Calculations on ordered ZnS0.75Se0.25(11-20) surface (P3m1) (thickness t = 7.7 Å) with GGA-PBEsol yield a VBM depth below vacuum of 6.1 eV.